DFT results

Compound  Space group  Case  Functional  Calculated bandgap [eV]
Al5In3Se8  #8  -  HSE06+D3  1.99
As2Ni3Sb2  #14  (010) facet, 15.9 Å slab  LDA  0.00
AlCu6GaZr4  #42  -  r2SCAN-L  0.00
BeCN2  #122  (110) facet, 5.4 Å slab  HSEsol  6.15